DFT results

## F1 Fe1 Na1 O4 S1 [P-1], H_O (site 4 of 4), substitution level 1/16
HSE06 hybrid DFT results
remark: doubtful
theoretical widest gap near the Fermi level: 2.141 eV